{"compound": "NbC (niobium carbide)", "space_group": "P6_3/mmc, No. 194", "method": "GGA-PBEsol", "C33 [GPa]": 562.6, "C44 [GPa]": 98.29, "Drude plasma energy ħω_p averaged over directions [eV]": 5.446, "ħω_p,ab [eV]": 4.155, "ωp ∥ c [eV]": 7.378, "direction-averaged ρλ [10⁻¹⁶ Ω m²]": 9.260}